Computed values

crystal & space group & case & method & result \\
\hline
ordered Hf$_{0.5}$Zr$_{0.5}$O$_2$ & P2$_1$/m, No. 11 & (010) slab, 7.2 Å slab & HSE06@PBE & computed band-gap energy 5.52 eV \\
lutetium fluoride (LuF$_3$) & P$\bar{3}$c1, No. 165 & neutral missing F atom (next to 6 F and 3 Lu), 24-atom supercell & revPBE+D3(BJ) & computed largest E$_g$ near the Fermi energy 5.305 eV; computed energy gap between occupied and unoccupied states 0.789 eV \\